DFT results

## SrC2-II (C2/c), Vac_C^{0} defect, 24-atom simulation cell
DFT (r2SCAN) results
remark: doubtful
largest local spin magnetic moment μ_spin: 0.773 μB

## (11-20) trigonal AlBN2 surface (P3m1), film thickness 10.0 Å
r2SCAN+rVV10 results
electron affinity: 2.2 eV

## tetragonal GeSi5N8 (I-4), O_N defect (next to 1 Ge and 2 Si), 1 out of 16
DFT (PBE) results
ΔE_sub: -0.4 eV

## (10-10) trigonal Li3Al2GaO6 surface (P31m), film thickness 13.9 Å
DFT (r2SCAN) results
electron affinity: 3.8 eV